First-principles data

formula; space group; system; functional; electronic DOS in a window of about ±0.2 eV centered on the Fermi energy [states/eV per atom]
La5InSe4; I4/m; +2% uniaxial strain along [110]; TM; 0.478